First-principles data

Q: What does HSE06 with spin–orbit coupling give for conduction-band electrons in triclinic C₁₄H₂₄Ag₂F₄O₄S₄ (P1̄, no. 2) (remark: The electrons are so heavy that they may hop rather than move in bands, which the calculation assumes)?
A: The absolute Seebeck coefficient S(T = 900 K) at doping level N = 1e+18 cm⁻³ is -730 uV/K, the absolute Seebeck coefficient S(T = 900 K) at doping level N = 1e+19 cm⁻³ is -532 uV/K, the absolute Seebeck coefficient S(T = 900 K) at doping level N = 1e+20 cm⁻³ is -332 uV/K and the absolute Seebeck coefficient S(T = 900 K) at doping level N = 1e+21 cm⁻³ is -127 uV/K.

Task: estimate the r2SCAN with spin–orbit coupling result for hole transport in 6H-ZnSe (P6₃mc, no. 186).
Answer: absolute Seebeck coefficient S(T = 900 K) at doping level N = 1e+18 cm⁻³ 649 uV/K, absolute Seebeck coefficient S(T = 900 K) at doping level N = 1e+19 cm⁻³ 452 uV/K, absolute Seebeck coefficient S(T = 900 K) at doping level N = 1e+20 cm⁻³ 260 uV/K and absolute Seebeck coefficient S(T = 900 K) at doping level N = 1e+21 cm⁻³ 114 uV/K

Task: estimate the HSE06 with spin–orbit coupling result for hole transport in cubic HfP₂O₇ (Pa3̄, no. 205) (remark: The holes are so heavy that they may hop rather than move in bands, which the calculation assumes).
Answer: absolute Seebeck coefficient S(T = 900 K) at doping level N = 1e+18 cm⁻³ 860 uV/K, absolute Seebeck coefficient S(T = 900 K) at doping level N = 1e+19 cm⁻³ 662 uV/K, absolute Seebeck coefficient S(T = 900 K) at doping level N = 1e+20 cm⁻³ 463 uV/K and absolute Seebeck coefficient S(T = 900 K) at doping level N = 1e+21 cm⁻³ 266 uV/K

Q: What does HSE06 with spin–orbit coupling give for hole transport in monoclinic Li₄Sr₃Si₂N₆ (C2/m, no. 12)?
A: The absolute Seebeck coefficient S(T = 900 K) at doping level N = 1e+18 cm⁻³ is 700 uV/K, the absolute Seebeck coefficient S(T = 900 K) at doping level N = 1e+19 cm⁻³ is 502 uV/K, the absolute Seebeck coefficient S(T = 900 K) at doping level N = 1e+20 cm⁻³ is 305 uV/K and the absolute Seebeck coefficient S(T = 900 K) at doping level N = 1e+21 cm⁻³ is 124 uV/K.

Task: estimate the r2SCAN with spin–orbit coupling result for electrons in SrB12H12 (P31c).
Answer: absolute Seebeck coefficient S(T = 900 K) at doping level N = 1e+18 cm⁻³ -816 uV/K, absolute Seebeck coefficient S(T = 900 K) at doping level N = 1e+19 cm⁻³ -618 uV/K, absolute Seebeck coefficient S(T = 900 K) at doping level N = 1e+20 cm⁻³ -421 uV/K and absolute Seebeck coefficient S(T = 900 K) at doping level N = 1e+21 cm⁻³ -233 uV/K

Q: What does r2SCAN with spin–orbit coupling give for conduction-band electrons in hexagonal ScCuGe (P6̄2m, no. 189) (remark: The undoped crystal's own electrons and holes change the coefficient by 10 μV/K or more up to 10²¹ per cm³ at 300 K, up to 10²¹ at 600 K and up to 10²¹ at 900 K, and the second set's often at heavier doping and lower temperature too. Those values hang on the overlap, and on giving electrons and holes the same relaxation time. r2SCAN can close a real gap. HSE06 gives these bands no gap)?
A: The absolute Seebeck coefficient S(T = 900 K) at doping level N = 1e+18 cm⁻³ is -8 uV/K, the absolute Seebeck coefficient S(T = 900 K) at doping level N = 1e+19 cm⁻³ is -8 uV/K, the absolute Seebeck coefficient S(T = 900 K) at doping level N = 1e+20 cm⁻³ is -9 uV/K and the absolute Seebeck coefficient S(T = 900 K) at doping level N = 1e+21 cm⁻³ is -16 uV/K.

Task: estimate the r2SCAN with spin–orbit coupling result for holes in Ga2SnO4 (Ama2).
Answer: absolute Seebeck coefficient S(T = 900 K) at doping level N = 1e+18 cm⁻³ 817 uV/K, absolute Seebeck coefficient S(T = 900 K) at doping level N = 1e+19 cm⁻³ 619 uV/K, absolute Seebeck coefficient S(T = 900 K) at doping level N = 1e+20 cm⁻³ 420 uV/K and absolute Seebeck coefficient S(T = 900 K) at doping level N = 1e+21 cm⁻³ 222 uV/K

Q: What does HSE06 with spin–orbit coupling give for hole transport in monoclinic KBe₂B₃O₇ (C2/c, no. 15)?
A: The absolute Seebeck coefficient S(T = 900 K) at doping level N = 1e+18 cm⁻³ is 834 uV/K, the absolute Seebeck coefficient S(T = 900 K) at doping level N = 1e+19 cm⁻³ is 635 uV/K, the absolute Seebeck coefficient S(T = 900 K) at doping level N = 1e+20 cm⁻³ is 437 uV/K and the absolute Seebeck coefficient S(T = 900 K) at doping level N = 1e+21 cm⁻³ is 240 uV/K.

Q: What does HSE06 with spin–orbit coupling give for conduction-band electrons in orthorhombic GaSnO(BO₃) (Pnma, no. 62)?
A: The absolute Seebeck coefficient S(T = 900 K) at doping level N = 1e+18 cm⁻³ is -760 uV/K, the absolute Seebeck coefficient S(T = 900 K) at doping level N = 1e+19 cm⁻³ is -561 uV/K, the absolute Seebeck coefficient S(T = 900 K) at doping level N = 1e+20 cm⁻³ is -363 uV/K and the absolute Seebeck coefficient S(T = 900 K) at doping level N = 1e+21 cm⁻³ is -164 uV/K.

Task: estimate the r2SCAN with spin–orbit coupling result for holes in NaTa3N5 (Cmcm) (remark: The undoped crystal's own electrons and holes change the coefficient by 10 μV/K or more up to 10²¹ per cm³ at 300 K, up to 10²¹ at 600 K and up to 10²¹ at 900 K, and the second set's often at heavier doping and lower temperature too. Those values hang on the overlap, and on giving electrons and holes the same relaxation time. r2SCAN can close a real gap. HSE06 gives these bands no gap).
Answer: absolute Seebeck coefficient S(T = 900 K) at doping level N = 1e+18 cm⁻³ 9 uV/K, absolute Seebeck coefficient S(T = 900 K) at doping level N = 1e+19 cm⁻³ 9 uV/K, absolute Seebeck coefficient S(T = 900 K) at doping level N = 1e+20 cm⁻³ 8 uV/K and absolute Seebeck coefficient S(T = 900 K) at doping level N = 1e+21 cm⁻³ 1 uV/K

Task: estimate the HSE06 with spin–orbit coupling result for conduction-band electrons in tetragonal Zn₃BeS₄ (I4̄2m, no. 121).
Answer: absolute Seebeck coefficient S(T = 900 K) at doping level N = 1e+18 cm⁻³ -491 uV/K, absolute Seebeck coefficient S(T = 900 K) at doping level N = 1e+19 cm⁻³ -301 uV/K and absolute Seebeck coefficient S(T = 900 K) at doping level N = 1e+20 cm⁻³ -165 uV/K

Task: estimate the r2SCAN with spin–orbit coupling result for conduction-band electrons in triclinic Ag₂AsPSe₄ (P1, no. 1).
Answer: absolute Seebeck coefficient S(T = 900 K) at doping level N = 1e+18 cm⁻³ -720 uV/K, absolute Seebeck coefficient S(T = 900 K) at doping level N = 1e+19 cm⁻³ -522 uV/K, absolute Seebeck coefficient S(T = 900 K) at doping level N = 1e+20 cm⁻³ -328 uV/K and absolute Seebeck coefficient S(T = 900 K) at doping level N = 1e+21 cm⁻³ -147 uV/K